Tl2PtCl6 (thallous chloroplatinate) (No. 225)
functional: r2SCAN+rVV10
net moment: 0.00 μB per atom

Co2O6SrY (No. 8)
functional: r²SCAN
net moment: 0.50 μB per atom

Co2FeSb (No. 225)
functional: r²SCAN
net moment: 1.58 μB per atom

CCl2O3Tl4 (No. 25)
functional: r2SCAN+rVV10
net moment: 0.00 μB per atom

Co2CuNaO4 (No. 164)
functional: r²SCAN
net moment: 0.00 μB per atom

CuI2K4O2 (No. 72)
functional: r²SCAN
net moment: 0.00 μB per atom

GeNi3S2Tl (No. 166)
functional: r2SCAN+rVV10
remark: the magnetic order is undecided
net moment: 0.06 μB per atom

LaRhZn (No. 62)
functional: PBE
net moment: 0.00 μB per atom

BaMnO6Si2 (No. 87)
functional: r2SCAN+U
net moment: 0.00 μB per atom

CsCu2I3 (No. 216)
functional: r2SCAN+rVV10
net moment: 0.00 μB per atom

As3Be3LiNa2 (No. 160)
functional: r2SCAN+rVV10
net moment: 0.00 μB per atom

BaSrTi2Se6 (C2)
functional: r²SCAN
net moment: 0.00 μB per atom